Simulation summary

Formula	Symmetry	Case	Functional	Result
ZrPdHg	Pnma	(210)-oriented surface	the study of adsorption in HSE06+D4 (starting from r2SCAN's structures)	HSE06+D4 adsorption energy of hydrogen -0.70 eV; HSE06-D4 adsorption energy of OH -1.63 eV; HSE06+D4 adsorption energy difference ΔE_H* − ΔE_OH* 0.93 eV
Hf₃C₂P₂	P3̄m1	(0001)-oriented surface	the study of adsorption in HSE06+D4 (starting from r2SCAN's structures)	HSE06+D4 adsorption energy of hydrogen -0.46 eV